When the reaction H2O(g) → OH* + H* (dissociative adsorption) at the two atoms of one dimer (bare Si and bare Si) on clean Si(001)-2×1 (2.36 nm² cell) is calculated with transition-state theory on RPBE//r²SCAN+rVV10 (remark: r2SCAN+rVV10 missed its lab check on barriers), the log₁₀ of the first-order rate constant for reaction from the adsorbed state, in s⁻¹, at 1000 °C is 11.6.